Computed values

## Y3RuAl3Sn2 (P-62m)
PBEsol results
bulk modulus B: 87 GPa

## tetragonal Mo4Al (I4/m)
PET-OMat-S (machine-learned potential) results
bulk modulus B: 216 GPa